Simulation summary

Calculations on a (201)-oriented surface of tetragonal potassium manganese vanadium oxide (K2MnV2O7) [#113] with r²SCAN+U (remark: perhaps lowered by a distortion) yield a surface energy of 0.5 J/m².